Computed values

SiAsS [P-1]
functional: rev-vdW-DF2
lowest optical phonon frequency at Γ (imaginary shown as negative): 108.1 cm⁻¹

TaCuNi [P63/mmc]
functional: HISS
lowest optical phonon frequency at Γ (imaginary shown as negative): -66.60 cm⁻¹

PtPd2Au [P4/mmm]
functional: DFT-HSE06
lowest optical phonon frequency at Γ (imaginary shown as negative): 112.4 cm⁻¹

TaMo2N [Cmmm]
functional: DFT-HSE06
lowest optical phonon frequency at Γ (imaginary shown as negative): 99.71 cm⁻¹

TiAu5 [Cmmm], at 20 GPa
functional: EAM (force field)
lowest optical phonon frequency at Γ (imaginary shown as negative): 87.88 cm⁻¹

Li2CdSnSeSTe2 [Cm]
functional: DFT-r2SCAN
lowest optical phonon frequency at Γ (imaginary shown as negative): 45.59 cm⁻¹

ordered GaAs0.8Sb0.2 [R3m], pressure: 1.5 GPa
functional: DFT-r2SCAN
lowest optical phonon frequency at Γ (imaginary shown as negative): 39.87 cm⁻¹

Fr5HCl4 [I4/m]
functional: DFT-r2SCAN
lowest optical phonon frequency at Γ (imaginary shown as negative): 20.94 cm⁻¹
direction-averaged optical dielectric constant: 2.523
orientationally averaged refractive index in the long-wavelength limit: 1.589
optical birefringence (extraordinary minus ordinary): 0.000